DFT results

According to optB88-vdW on rev-vdW-DF2 geometries, an ordered monolayer of the thiol C11H22S (R-SH → RS* + ½ H2, R = undec-10-enyl) on pristine Ru(0001) (remark: not checked against measurements; a small difference, which magnifies errors) has a ΔE$_{rxn}$ per additional molecule for a coverage change from 3.97 to 4.54 nm⁻² (exothermic if negative) of -3.4 eV and a ΔE$_{rxn}$ per additional molecule for a coverage change from 4.54 to 5.29 nm⁻² (exothermic if negative) of -2.6 eV. According to HSE06-D3(BJ)//r²SCAN+rVV10, an inhibitor layer of ethanethiol (bound by EtSH + OH* → C2H5S* + H2O) on amorphous Al$_2$O$_3$ surface with an OH density of 7.2 nm⁻² (1.11 nm² cell) (remark: r2SCAN+rVV10 missed its lab check on layers' densities and losses; one patch of a glass that a learned potential made; the slab has a lower form) has a reaction energy per newly adsorbed molecule as the surface density rises from 0 to 0.9 molecules/nm² of 0.04 eV, a reaction energy per newly adsorbed molecule as the surface density rises from 0.9 to 1.8 molecules/nm² of -0.02 eV, a reaction energy per newly adsorbed molecule as the surface density rises from 1.8 to 2.7 molecules/nm² of -0.16 eV and a reaction energy per newly adsorbed molecule as the surface density rises from 2.7 to 3.6 molecules/nm² of 0.07 eV. According to BEEF-vdW on rev-vdW-DF2 geometries, an ordered monolayer of C6H6O (R-OH → RO* + ½ H2, R = phenyl) on pristine Cu(111) (remark: not checked against measurements; a small difference, which magnifies errors) has a ΔE$_{rxn}$ per additional molecule for a coverage change from 3.64 to 4.55 nm⁻² (exothermic if negative) of -0.7 eV and a ΔE$_{rxn}$ per additional molecule for a coverage change from 4.55 to 5.21 nm⁻² (exothermic if negative) of 2.2 eV. At the r²SCAN+rVV10 level, an inhibitor layer of phenol (bound by phenol + OH* → C6H5O* + H2O) on amorphous SiO2 with 4.1 OH per nm² (1.45 nm² cell) (remark: this method missed its lab check on layers' densities and losses; one patch of a glass that a learned potential made; the slab has a lower form; this layer may not form) shows a reaction energy per newly adsorbed molecule as the surface density rises from 0 to 0.7 molecules/nm² of -0.29 eV, a reaction energy per newly adsorbed molecule as the surface density rises from 0.7 to 1.4 molecules/nm² of -0.07 eV, a reaction energy per newly adsorbed molecule as the surface density rises from 1.4 to 2.1 molecules/nm² of 0.03 eV, a reaction energy per newly adsorbed molecule as the surface density rises from 2.1 to 2.8 molecules/nm² of -0.23 eV, a reaction energy per newly adsorbed molecule as the surface density rises from 2.8 to 3.4 molecules/nm² of -0.17 eV and a reaction energy per newly adsorbed molecule as the surface density rises from 3.4 to 4.1 molecules/nm² of 0.24 eV. At the r²SCAN+rVV10 on rev-vdW-DF2 geometries level, an ordered monolayer of the thiol C11H25NS (R-SH → RS* + ½ H2, R = 11-aminoundecyl) on pristine Au(111) (remark: not checked against measurements; without the metal adatoms that real thiolates bind; without the herringbone reconstruction; a small difference, which magnifies errors) shows a ΔE$_{rxn}$ per additional molecule for a coverage change from 3.92 to 4.58 nm⁻² (exothermic if negative) of -1.6 eV and a ΔE$_{rxn}$ per additional molecule for a coverage change from 4.58 to 5.49 nm⁻² (exothermic if negative) of -0.9 eV. At the optB88-vdW on rev-vdW-DF2 geometries level, an ordered monolayer of the thiol C12H23F3S (R-SH → RS* + ½ H2, R = 12,12,12-trifluorododecyl) on pristine W(110) (remark: not checked against measurements; a small difference, which magnifies errors) shows a ΔE$_{rxn}$ per additional molecule for a coverage change from 3.54 to 4.04 nm⁻² (exothermic if negative) of -3.7 eV and a ΔE$_{rxn}$ per additional molecule for a coverage change from 4.04 to 4.72 nm⁻² (exothermic if negative) of -3.8 eV. According to r²SCAN+rVV10, an inhibitor layer of pinacolborane (bound by HBpin + H* → BC6H12O2* + H2) on amorphous HfO$_2$ surface with an OH density of 6.7 nm⁻² (1.19 nm² cell) (remark: this method missed its lab check on layers' densities and losses; one patch of a glass that a learned potential made; sensitive to the site) has a reaction energy per newly adsorbed molecule as the surface density rises from 0 to 0.8 molecules/nm² of -1.88 eV, a reaction energy per newly adsorbed molecule as the surface density rises from 0.8 to 1.7 molecules/nm² of -1.58 eV and a reaction energy per newly adsorbed molecule as the surface density rises from 1.7 to 2.5 molecules/nm² of -1.50 eV. At the r²SCAN+rVV10 level, an inhibitor layer of butanethiol (bound by BuSH → C4H9S* + ½ H2) on bare Mo(110) surface (1.54 nm² cell) (remark: this method missed its lab check on layers' densities and losses) shows a reaction energy per newly adsorbed molecule as the surface density rises from 3.9 to 4.6 molecules/nm² of -2.48 eV, a reaction energy per newly adsorbed molecule as the surface density rises from 4.6 to 5.2 molecules/nm² of -2.15 eV, a reaction energy per newly adsorbed molecule as the surface density rises from 5.2 to 5.9 molecules/nm² of -2.35 eV and a reaction energy per newly adsorbed molecule as the surface density rises from 5.9 to 6.5 molecules/nm² of -0.08 eV.